{"formula": "VMoO2 (vanadium molybdenum oxide)", "sg": "R-3m", "xc": "PBEsol+SOC", "near-Fermi-level density of states (DOS, window half-width ≈ 0.2 eV) [states/eV per atom]": 0.640}
{"formula": "Ni3S (nickel sulfide)", "sg": "Cmcm", "case": "lattice fixed to that of Pd3S", "xc": "BEEF-vdW", "near-Fermi-level density of states (DOS, window half-width ≈ 0.2 eV) [states/eV per atom]": 1.928}
{"formula": "TiSnS3Se", "sg": "Pm", "xc": "DFT (LDA)", "near-Fermi-level density of states (DOS, window half-width ≈ 0.2 eV) [states/eV per atom]": 0.272}
{"formula": "PdSnTe4 (palladium tin telluride)", "sg": "C2/m", "xc": "rVV10", "near-Fermi-level density of states (DOS, window half-width ≈ 0.2 eV) [states/eV per atom]": 0.382, "polycrystalline shear modulus in the Voigt-Reuss-Hill approximation [GPa]": 11.72, "VRH Young's modulus [GPa]": 32.14, "VRH Poisson's ratio": 0.371}
{"formula": "Ti3Pt2NiGa3", "sg": "P-62m", "xc": "DFT-HSE06", "near-Fermi-level density of states (DOS, window half-width ≈ 0.2 eV) [states/eV per atom]": 0.396}
{"formula": "Ru-Rh compound Ru7Rh", "sg": "Fm-3m", "xc": "DFT-HSE06", "near-Fermi-level density of states (DOS, window half-width ≈ 0.2 eV) [states/eV per atom]": 0.790}
{"formula": "CsCl-type PdIn", "case": "biaxially strained by +1% in the (111) plane", "xc": "DFT-r2SCAN", "near-Fermi-level density of states (DOS, window half-width ≈ 0.2 eV) [states/eV per atom]": 0.316, "Fermi-surface average of v_F [10⁵ m/s]": 11.04, "E_strained − E_unstrained [meV atom⁻¹]": 1.615, "mean in-plane stress (negative in compression) [GPa]": 1.860}
{"formula": "YAu2Ga3", "sg": "P6/mmm", "case": "on the lattice of YRh2Ga3", "xc": "DFT-r2SCAN", "near-Fermi-level density of states (DOS, window half-width ≈ 0.2 eV) [states/eV per atom]": 0.253, "free-carrier plasma energy averaged over all directions [eV]": 5.991, "ħω_p,ab [eV]": 6.168, "bare c-axis plasma frequency ω_p,c [eV]": 5.620, "(ρλ)_avg over directions [10⁻¹⁶ Ω m²]": 13.75, "basal-plane ρλ [10⁻¹⁶ Ω m²]": 12.69}